Simulation summary

Al<sub>5</sub>P<sub>2</sub>As<sub>2</sub>Sb [I-4m2], lattice fixed to that of Ga<sub>5</sub>P<sub>2</sub>As<sub>2</sub>Sb by PBEsol (remark: doubtful) -> hole mass (harmonic mean over directions) 0.422 m_e
Ge2Sn [P3m1] by GFN1-xTB (tight binding) -> volume 26.9 Å³ per atom
CaNSe3 [R-3] by r2SCAN -> density of states within about 0.2 eV of the Fermi level 0.156 states/eV per atom
Pb<sub>2</sub>NbSnO<sub>6</sub> [P4/mmm] by optB86b-vdW (remark: doubtful: it includes the strain energy of another functional's geometry) -> formation energy -1.87 eV per atom